At the HSE06+D3 level, Sr2Mg(BO3)2 [C2/m, monoclinic] shows a net magnetic moment μ of 0.00 μ_B/atom.
According to DFT-HSE06, CsGaS2-mC16 [C2/c] has a net magnetic moment μ of 0.00 μ_B/atom.
According to r2SCAN+rVV10, Cs2SnSb2S6 [P-3, trigonal] has a net magnetic moment μ of 0.00 μ_B/atom.
According to DFT-r2SCAN, ScRu2Al [P4/mmm] has a net magnetic moment μ of 0.00 μ_B/atom.
According to DFT-r2SCAN, V4C3H [R-3m] has a net magnetic moment μ of 0.00 μ_B/atom.
According to DFT-r2SCAN, fluorite-type AuIn2 has a net magnetic moment μ of 0.00 μ_B/atom.
According to DFT-r2SCAN, SrNdGaO4 [I4mm] (remark: 4f moments left out) has a net magnetic moment μ of 0.00 μ_B/atom.
At the r2SCAN+rVV10 level, Ca10Bi4O3 [I4/mmm] shows a net magnetic moment μ of 0.00 μ_B/atom.
According to DFT-r2SCAN, CaBe2Ge2-type PrNi2As2 (remark: 4f moments left out) has a net magnetic moment μ of 0.00 μ_B/atom.
According to DFT-r2SCAN, Ni13Zn3 [Amm2] has a net magnetic moment μ of 0.45 μ_B/atom.
According to optB86b-vdW, Ti5CN4 [R-3m, rhombohedral] has a net magnetic moment μ of 0.00 μ_B/atom.
According to DFT-r2SCAN, V7Ir intermetallic [Im-3m, cubic] has a net magnetic moment μ of 0.00 μ_B/atom.